Simulation summary

NbIr in Pmma, Ti substituting for Nb (site 2 of 2), 1 in 12 by r2SCAN → density of states within about 0.4 eV of the Fermi energy 0.817 states/eV per atom